Q: What does LDA give for La-doped tetragonal (P42/nmc) ZrO2 with La on 6.25% of cation sites and compensating vacancies on 1.56% of O sites (in-plane cell vectors of the polar phase's (111) plane scaled by -2% biaxial strain, own orientation of lowest energy, one special quasi-random Zr30La2O63 cell) (remark: not checked against measurements)?
A: The shortest cell edge in the pseudocubic setting is 5.053 Å, the intermediate axis length of the pseudocubic unit cell is 5.059 Å and the longest pseudocubic lattice parameter is 5.134 Å.

Q: What does PBEsol give for HfO2, polar orthorhombic phase (Pca21) (epitaxially strained to the (111) plane of the polar phase at +3% biaxial strain, in its own lowest-energy orientation) (remark: not checked against measurements)?
A: The shortest cell edge in the pseudocubic setting is 5.082 Å, the intermediate axis length of the pseudocubic unit cell is 5.088 Å and the longest pseudocubic lattice parameter is 5.303 Å.

Q: What does LDA give for HfO2:Ba (Pca2₁, 3.12% cation-site substitution, 1.56% of O sites vacant for charge balance) (in-plane cell vectors of the polar phase's (001) plane scaled by -3% biaxial strain, own orientation of lowest energy, one special quasi-random Hf31BaO63 cell) (remark: not checked against measurements)?
A: The shortest cell edge in the pseudocubic setting is 4.829 Å, the intermediate axis length of the pseudocubic unit cell is 5.046 Å and the longest pseudocubic lattice parameter is 5.258 Å.

Q: What does r2SCAN+rVV10 give for ZrO2:Ti (6.25 cat%) in the monoclinic P21/c phase (in-plane cell vectors of the polar phase's (001) plane scaled by +1% biaxial strain, own orientation of lowest energy, one special quasi-random Zr30Ti2O64 cell) (remark: not checked against measurements)?
A: The shortest cell edge in the pseudocubic setting is 5.091 Å, the intermediate axis length of the pseudocubic unit cell is 5.216 Å and the longest pseudocubic lattice parameter is 5.317 Å.

Q: What does PBEsol give for P42/nmc HfO2 containing 3.12 cation% Ca, compensating O vacancies on 1.56% and further uncompensated O vacancies on 1.56% of the O sites (zero pressure, one Hf31CaO62 SQS) (remark: not checked against measurements; the tetragonal cell is distorted, and is tetragonal only on average)?
A: The shortest cell edge in the pseudocubic setting is 5.061 Å, the intermediate axis length of the pseudocubic unit cell is 5.070 Å and the longest pseudocubic lattice parameter is 5.157 Å.

Task: estimate the r2SCAN+rVV10 result for t-phase (P42/nmc) HfO2 with Y and Gd dopants on 6.25% and 6.25% of the cation sites and compensating vacancies on 3.12% of the O sublattice (zero pressure, one Hf28Y2Gd2O62 SQS) (remark: not checked against measurements; the tetragonal cell is distorted, and is tetragonal only on average).
Answer: shortest cell edge in the pseudocubic setting 5.110 Å, intermediate axis length of the pseudocubic unit cell 5.111 Å and longest pseudocubic lattice parameter 5.128 Å

Q: What does r2SCAN give for vacancy-compensated Gd-doped ZrO2 (monoclinic, P21/c) with 18.8% Gd on cation sites and 4.69% vacancies on O sites (zero pressure, one Zr26Gd6O61 SQS) (remark: not checked against measurements)?
A: The shortest cell edge in the pseudocubic setting is 5.234 Å, the intermediate axis length of the pseudocubic unit cell is 5.257 Å and the longest pseudocubic lattice parameter is 5.374 Å.

Task: estimate the LDA result for vacancy-compensated Sm-doped HfO2 (monoclinic, P21/c) with 18.8% Sm on cation sites and 4.69% vacancies on O sites (zero pressure, one Hf26Sm6O61 SQS) (remark: not checked against measurements).
Answer: shortest cell edge in the pseudocubic setting 5.151 Å, intermediate axis length of the pseudocubic unit cell 5.172 Å and longest pseudocubic lattice parameter 5.278 Å